Calculated properties

Crystal  Space group  Case  Functional  Remark  Substitution energy E_sub [eV]
KGa₃  F222  germanium-for-gallium substitution (6-fold site), 1 out of 18  LDA  doubtful: it includes the strain energy of another functional's geometry  0.7
Zr₃SSe₃Te₂  P3m1  niobium-for-zirconium substitution (site 3 of 3), 1 out of 12  r²SCAN+rVV10+SOC  doubtful: it includes the strain energy of another functional's geometry  2.6
TaIrNiZn  I4̄m2  copper-for-iridium substitution, 1 out of 8  r²SCAN+rVV10  doubtful: it includes the strain energy of another functional's geometry  1.8
Ba₂CoZnN  P4/mmm  magnesium-for-cobalt substitution, 1 out of 6  PET-OMat-S (machine-learned potential)  -  0.4
NaInGe  F4̄3m  cadmium-for-sodium substitution, 1 out of 8  SevenNet-0 (machine-learned potential)  -  0.3
Nb₂Mn₃Pt  R3̄m  nickel-for-platinum substitution, 1 out of 4  SevenNet-0 (machine-learned potential)  -  0.6
CaBiO₂I  Cmcm  nitrogen-for-oxygen substitution, 1 out of 12  PBEsol  -  5.1
Sc₂Se₃  C2/m  chlorine-for-selenium substitution (site 1 of 2), 1 out of 18  WC  doubtful: it includes the strain energy of another functional's geometry  -0.6